formula	space group	system	functional	harmonic mode frequency ω (64-site supercell, Brillouin zone sampled at one point) [cm⁻¹]
diamond cubic Si	Fd-3m, no. 227	H–S defect pair (H$_{i}$–S$_{Si}$), charge +1, C3v symmetry, local vibrational mode: the highest of 2, mainly a stretch of Si-H	RPBE at r2SCAN's lattice	1859